Computed values

Compound  Case  Method  EA [eV]
ZrTiSn2S8  sheet, +3% biaxial strain in its plane  PBE  5.85